Computed values

Calculations on a free pair of neutral niobium and indium atoms (lab energies for In on stationary Nb, classical scattering off the repulsive wall of the lowest electronic state found) with scalar-relativistic r2SCAN (remark: not checked against measurements) yield a cross-section for nuclear stopping at an energy of 224 eV of 581 eV Å², a cross-section for nuclear stopping at an energy of 671 eV of 1090 eV Å², a cross-section for nuclear stopping at an energy of 2236 eV of 2040 eV Å² and a cross-section for nuclear stopping at an energy of 6708 eV of 3300 eV Å².
With scalar-relativistic r2SCAN, we obtain for a free pair of neutral silicon and cobalt atoms (lab energies for Co on stationary Si, classical scattering off the repulsive wall of the lowest electronic state found) (remark: not checked against measurements) a cross-section for nuclear stopping at an energy of 310 eV of 381 eV Å², a cross-section for nuclear stopping at an energy of 930 eV of 701 eV Å², a cross-section for nuclear stopping at an energy of 3098 eV of 1150 eV Å² and a cross-section for nuclear stopping at an energy of 9295 eV of 1590 eV Å².
With scalar-relativistic r2SCAN, we obtain for a free pair of neutral potassium and zirconium atoms (lab energies for K on stationary Zr, classical scattering off the repulsive wall of the lowest electronic state found) (remark: not checked against measurements) a cross-section for nuclear stopping at an energy of 143 eV of 257 eV Å², a cross-section for nuclear stopping at an energy of 429 eV of 454 eV Å², a cross-section for nuclear stopping at an energy of 1429 eV of 760 eV Å² and a cross-section for nuclear stopping at an energy of 4286 eV of 1090 eV Å².
With scalar-relativistic r2SCAN, we obtain for an isolated pair of neutral Ca and La atoms (lowest electronic state found, classical scattering by the repulsive part of the potential, La striking Ca at rest, by laboratory energy) (remark: not checked against measurements) a cross-section for nuclear stopping at an energy of 447 eV of 748 eV Å², a cross-section for nuclear stopping at an energy of 1340 eV of 1340 eV Å², a cross-section for nuclear stopping at an energy of 4466 eV of 2260 eV Å² and a cross-section for nuclear stopping at an energy of 13398 eV of 3440 eV Å².
With scalar-relativistic r2SCAN, we obtain for a free pair of neutral beryllium and arsenic atoms (lab energies for As on stationary Be, classical scattering off the repulsive wall of the lowest electronic state found) (remark: not checked against measurements) a cross-section for nuclear stopping at an energy of 931 eV of 352 eV Å², a cross-section for nuclear stopping at an energy of 2794 eV of 550 eV Å², a cross-section for nuclear stopping at an energy of 9313 eV of 785 eV Å² and a cross-section for nuclear stopping at an energy of 27940 eV of 905 eV Å².
With scalar-relativistic r2SCAN, we obtain for a free pair of neutral nitrogen and iridium atoms (lab energies for N on stationary Ir, classical scattering off the repulsive wall of the lowest electronic state found) (remark: not checked against measurements) a cross-section for nuclear stopping at an energy of 107 eV of 35.5 eV Å², a cross-section for nuclear stopping at an energy of 322 eV of 68.2 eV Å², a cross-section for nuclear stopping at an energy of 1073 eV of 120 eV Å² and a cross-section for nuclear stopping at an energy of 3219 eV of 172 eV Å².
With scalar-relativistic r2SCAN, we obtain for a free pair of neutral sodium and palladium atoms (lab energies for Na on stationary Pd, classical scattering off the repulsive wall of the lowest electronic state found) (remark: not checked against measurements) a cross-section for nuclear stopping at an energy of 122 eV of 121 eV Å², a cross-section for nuclear stopping at an energy of 365 eV of 215 eV Å², a cross-section for nuclear stopping at an energy of 1216 eV of 355 eV Å² and a cross-section for nuclear stopping at an energy of 3648 eV of 505 eV Å².
With scalar-relativistic r2SCAN, we obtain for an isolated pair of neutral Mn and Mo atoms (lowest electronic state found, classical scattering by the repulsive part of the potential, Mo striking Mn at rest, by laboratory energy) (remark: not checked against measurements) a cross-section for nuclear stopping at an energy of 275 eV of 446 eV Å², a cross-section for nuclear stopping at an energy of 824 eV of 882 eV Å², a cross-section for nuclear stopping at an energy of 2747 eV of 1710 eV Å² and a cross-section for nuclear stopping at an energy of 8240 eV of 2690 eV Å².
Calculations on a free pair of neutral chlorine and cadmium atoms (lab energies for Cl on stationary Cd, classical scattering off the repulsive wall of the lowest electronic state found) with scalar-relativistic r2SCAN (remark: not checked against measurements; the basis may hold a barely bound electron too tightly) yield a cross-section for nuclear stopping at an energy of 3946 eV of 915 eV Å².
With scalar-relativistic r2SCAN, we obtain for an isolated pair of neutral Sb and Au atoms (lowest electronic state found, classical scattering by the repulsive part of the potential, Sb striking Au at rest, by laboratory energy) (remark: not checked against measurements) a cross-section for nuclear stopping at an energy of 162 eV of 440 eV Å², a cross-section for nuclear stopping at an energy of 485 eV of 882 eV Å², a cross-section for nuclear stopping at an energy of 1618 eV of 1700 eV Å² and a cross-section for nuclear stopping at an energy of 4855 eV of 2870 eV Å².
Calculations on a free pair of neutral sodium and lead atoms (lab energies for Pb on stationary Na, classical scattering off the repulsive wall of the lowest electronic state found) with scalar-relativistic r2SCAN (remark: not checked against measurements) yield a cross-section for nuclear stopping at an energy of 1001 eV of 715 eV Å², a cross-section for nuclear stopping at an energy of 3004 eV of 1300 eV Å², a cross-section for nuclear stopping at an energy of 10013 eV of 2200 eV Å² and a cross-section for nuclear stopping at an energy of 30038 eV of 3270 eV Å².
With scalar-relativistic r2SCAN, we obtain for a free pair of neutral boron and xenon atoms (lab energies for Xe on stationary B, classical scattering off the repulsive wall of the lowest electronic state found) (remark: not checked against measurements) a cross-section for nuclear stopping at an energy of 1315 eV of 572 eV Å², a cross-section for nuclear stopping at an energy of 3944 eV of 909 eV Å², a cross-section for nuclear stopping at an energy of 13146 eV of 1360 eV Å² and a cross-section for nuclear stopping at an energy of 39437 eV of 1700 eV Å².
With scalar-relativistic r2SCAN, we obtain for an isolated pair of neutral Si and K atoms (lowest electronic state found, classical scattering by the repulsive part of the potential, K striking Si at rest, by laboratory energy) (remark: not checked against measurements) a cross-section for nuclear stopping at an energy of 239 eV of 395 eV Å², a cross-section for nuclear stopping at an energy of 718 eV of 637 eV Å², a cross-section for nuclear stopping at an energy of 2392 eV of 909 eV Å² and a cross-section for nuclear stopping at an energy of 7176 eV of 1170 eV Å².
With scalar-relativistic r2SCAN, we obtain for a free pair of neutral iron and indium atoms (lab energies for In on stationary Fe, classical scattering off the repulsive wall of the lowest electronic state found) (remark: not checked against measurements) a cross-section for nuclear stopping at an energy of 306 eV of 591 eV Å², a cross-section for nuclear stopping at an energy of 917 eV of 1090 eV Å², a cross-section for nuclear stopping at an energy of 3056 eV of 1930 eV Å² and a cross-section for nuclear stopping at an energy of 9168 eV of 3110 eV Å².
With scalar-relativistic r2SCAN, we obtain for a free pair of neutral chromium and osmium atoms (lab energies for Cr on stationary Os, classical scattering off the repulsive wall of the lowest electronic state found) (remark: not checked against measurements) a cross-section for nuclear stopping at an energy of 127 eV of 167 eV Å², a cross-section for nuclear stopping at an energy of 382 eV of 336 eV Å², a cross-section for nuclear stopping at an energy of 1273 eV of 658 eV Å² and a cross-section for nuclear stopping at an energy of 3820 eV of 1090 eV Å².
With scalar-relativistic r2SCAN, we obtain for a free pair of neutral molybdenum and tungsten atoms (lab energies for W on stationary Mo, classical scattering off the repulsive wall of the lowest electronic state found) (remark: not checked against measurements) a cross-section for nuclear stopping at an energy of 292 eV of 609 eV Å², a cross-section for nuclear stopping at an energy of 875 eV of 1250 eV Å², a cross-section for nuclear stopping at an energy of 2916 eV of 2500 eV Å² and a cross-section for nuclear stopping at an energy of 8748 eV of 4220 eV Å².
Calculations on an isolated pair of neutral Ru and Os atoms (lowest electronic state found, classical scattering by the repulsive part of the potential, Os striking Ru at rest, by laboratory energy) with scalar-relativistic r2SCAN (remark: not checked against measurements) yield a cross-section for nuclear stopping at an energy of 288 eV of 622 eV Å², a cross-section for nuclear stopping at an energy of 865 eV of 1280 eV Å², a cross-section for nuclear stopping at an energy of 2882 eV of 2580 eV Å² and a cross-section for nuclear stopping at an energy of 8646 eV of 4380 eV Å².
Calculations on a free pair of neutral sulfur and arsenic atoms (lab energies for As on stationary S, classical scattering off the repulsive wall of the lowest electronic state found) with scalar-relativistic r2SCAN (remark: not checked against measurements) yield a cross-section for nuclear stopping at an energy of 334 eV of 495 eV Å², a cross-section for nuclear stopping at an energy of 1001 eV of 857 eV Å², a cross-section for nuclear stopping at an energy of 3337 eV of 1440 eV Å² and a cross-section for nuclear stopping at an energy of 10011 eV of 2050 eV Å².
With scalar-relativistic r2SCAN, we obtain for a free pair of neutral barium and lutetium atoms (lab energies for Lu on stationary Ba, classical scattering off the repulsive wall of the lowest electronic state found) (remark: not checked against measurements) a cross-section for nuclear stopping at an energy of 227 eV of 650 eV Å², a cross-section for nuclear stopping at an energy of 682 eV of 1240 eV Å², a cross-section for nuclear stopping at an energy of 2274 eV of 2350 eV Å² and a cross-section for nuclear stopping at an energy of 6822 eV of 3970 eV Å².
With scalar-relativistic r2SCAN, we obtain for a free pair of neutral neon and platinum atoms (lab energies for Pt on stationary Ne, classical scattering off the repulsive wall of the lowest electronic state found) (remark: not checked against measurements) a cross-section for nuclear stopping at an energy of 1067 eV of 618 eV Å², a cross-section for nuclear stopping at an energy of 3200 eV of 1140 eV Å², a cross-section for nuclear stopping at an energy of 10667 eV of 1970 eV Å² and a cross-section for nuclear stopping at an energy of 32002 eV of 2940 eV Å².
With scalar-relativistic r2SCAN, we obtain for an isolated pair of neutral Cr and Sn atoms (lowest electronic state found, classical scattering by the repulsive part of the potential, Sn striking Cr at rest, by laboratory energy) (remark: not checked against measurements) a cross-section for nuclear stopping at an energy of 328 eV of 633 eV Å², a cross-section for nuclear stopping at an energy of 985 eV of 1150 eV Å², a cross-section for nuclear stopping at an energy of 3283 eV of 2000 eV Å² and a cross-section for nuclear stopping at an energy of 9849 eV of 3160 eV Å².
Calculations on a free pair of neutral aluminum atoms (lowest electronic state found, classical scattering by the repulsive part of the potential, Al striking Al at rest, by laboratory energy) with scalar-relativistic r2SCAN (remark: not checked against measurements) yield a cross-section for nuclear stopping at an energy of 200 eV of 258 eV Å², a cross-section for nuclear stopping at an energy of 600 eV of 416 eV Å², a cross-section for nuclear stopping at an energy of 2000 eV of 608 eV Å² and a cross-section for nuclear stopping at an energy of 6000 eV of 716 eV Å².
With scalar-relativistic r2SCAN, we obtain for a free pair of neutral xenon and gold atoms (lab energies for Au on stationary Xe, classical scattering off the repulsive wall of the lowest electronic state found) (remark: not checked against measurements) a cross-section for nuclear stopping at an energy of 250 eV of 708 eV Å², a cross-section for nuclear stopping at an energy of 750 eV of 1410 eV Å², a cross-section for nuclear stopping at an energy of 2500 eV of 2760 eV Å² and a cross-section for nuclear stopping at an energy of 7501 eV of 4620 eV Å².
With scalar-relativistic r2SCAN, we obtain for an isolated pair of neutral Li and Kr atoms (lowest electronic state found, classical scattering by the repulsive part of the potential, Li striking Kr at rest, by laboratory energy) (remark: not checked against measurements) a cross-section for nuclear stopping at an energy of 108 eV of 31.6 eV Å², a cross-section for nuclear stopping at an energy of 325 eV of 45.5 eV Å², a cross-section for nuclear stopping at an energy of 1083 eV of 60.4 eV Å² and a cross-section for nuclear stopping at an energy of 3248 eV of 65.7 eV Å².